DFT results

PBEsol ΔSCF on r2SCAN+rVV10 geometries run on adsorbate-free Rh (111) facet, surface Rh atom (bonded to 9 Rh, and to C of the adsorbate; 0.1 Å above the adsorbate-free surface's top heavy atom) beside the adsorbed product of the step Me* → CH2* + H* (earlier: Me is adsorbed alone), coverage 1.01 per nm² (remark: the product may have lower forms) finished: core-level Rh 3d5/2 binding energy (from the Fermi level, calibrated to one measured line) = 307.06 eV, core-level Rh 3d5/2 binding-energy shift (relative to the substrate's own line) = -0.15 eV